Calculated properties

According to r²SCAN+rVV10, tetragonal Au2MgSiTe4 (space group I-42m) has a magnetic moment per atom of 0.00 μB per atom. According to r2SCAN, tetragonal Ga2Ta7 (space group I4/mmm) has a magnetic moment per atom of 0.00 μB per atom.